CrF$_3$(01-12) at its fivefold site, top Cr atom (originally bonded to 5 F) carrying 2 CH3 (the surface has 2 F fewer), 1.27 nm² supercell | r²SCAN+rVV10 (remark: a state may be metastable) | Bader charge of the Cr atom: 1.76 e | total Bader charge of the ligands: -0.64 e | outward displacement of the Cr atom: 0.37 Å | length of the Cr atom's shortest bond to the surface: 1.91 Å | number of the Cr atom's remaining bonds to the surface: 4